First-principles data

crystal	symmetry	functional	result
(100)-oriented Al1 Fe5 Si4 surface	P2<sub>1</sub>2<sub>1</sub>2<sub>1</sub>	DFT-r2SCAN	E<sub>vac</sub> − E<sub>F</sub> 4.4 eV
CsLiZn3O4	Cm	DFT-HSE06	computed minimum direct band gap 3.55 eV